Crystal, Symmetry, Case, Method, Theoretical band gap Eg [eV]
(110)-oriented tetragonal PtIr5 surface, P4/mmm, 7.7 Å film, HISS, 0.00